fully dehydroxylated α-quartz SiO$_{2}$(0001) surface terminated by siloxane bridges, reaction WF6 → WF5* + F* (dissociative adsorption), 1.44 nm² supercell / r²SCAN+rVV10 (remark: another bond may react more easily; may be largely strain) / ZPE correction to the reaction energy, separated reactants to product 0.01 eV